formula	case	method	remark	result
Ga-P co-doped m-Hf0.5Zr0.5O2 (P21/c), 6.25 cat% Ga and 6.25 cat% P	stress-free, one quasi-random Hf14Zr14Ga2P2O64 cell	r2SCAN+rVV10	-	average effective coordination number of P 4.0; mean bond distance of P to its bonded neighbours 1.552 angstrom; average effective coordination number of O 2.9; mean bond distance of O to its bonded neighbours 2.036 angstrom
borophosphosilicate glass (BPSG) with 3 B and 2 P atoms per 14 Si atoms (Si28B6P4O75 cell)	reaction Si-O + HBr → Si-Br + H-O of one molecule with one Si-O bond, at one 1.62 Å bond picked for a low transition state, with the attacked Si bonded to 4 O, and the leaving O to 1 B and 1 Si at an angle of 123° to the bond, with the molecule beside it, before it reacts	r2SCAN+rVV10	the glass is a bond-switching model	Bader atomic charge Q of the attacked silicon centre 3.26 e; net atomic charge of the leaving O from Bader analysis -1.62 e; AIM charge on the bromine atom from the reactant molecule -0.17 e; QTAIM charge of the transferred H atom 0.20 e